First-principles data

compound	space group	case	method	remark	result
Mg2C3	C2/m	P substituting for C (5-fold site), 1 in 24	PBEsol	doubtful: the cell isn't fully relaxed	computed widest gap near the Fermi level 0.668 eV; computed gap between filled and empty levels 0.000 eV
Al4GeO10Ti	Amm2, No. 38	Se at the O position (next to 2 Al and 1 Ti), 1/30 substitution	PBEsol	-	computed widest gap near the Fermi level 2.124 eV; computed gap between filled and empty levels 2.124 eV
Cl6In2RbY	R3, No. 146	neutral H in an interstitial position, supercell of 30 atoms	PBEsol	-	computed widest gap near the Fermi level 1.861 eV; computed gap between filled and empty levels 0.363 eV
AlCrF6	R-3, No. 148	-	HSE06	-	computed widest gap near the Fermi level 5.628 eV; computed gap between filled and empty levels 5.628 eV; largest spin moment on one atom 2.584 μB